Calculated properties

We ran LAK with a full core hole on r²SCAN geometries on an O atom (neighbours Ga at 2.02 Å (which has 5 O), Ga at 2.08 Å (4 O), In at 2.14 Å (4 O), In at 2.24 Å (5 O)) in reduced-density amorphous InGaZnO4 (ρ = 5.24 g cm⁻³) (defect-free, melt-quenched sample 3, broadened by 1 eV, energy scale aligned to the experimental peak of ZnO) (remark: not checked against measurements; a learned potential made the glass) and found that its absolute height of the 1st of 4 peaks in the oxygen K-edge absorption spectrum is 1.27 Mb, its maximum cross-section σ_max of O K-edge absorption peak 2 of 4 is 0.68 Mb, its σ_peak (O K-edge XAS, peak 3 of 4) is 0.49 Mb and its oxygen K-edge X-ray absorption cross section at peak 4 of 4 is 0.36 Mb.